Computed values

Calculations on Ca2Bi2TiTa2O12 (Pc) with r²SCAN yield a volume of 12.7 Å³/atom.
With r²SCAN, we obtain for Ni9In7Ga2 (P-62m) a volume of 16.3 Å³/atom.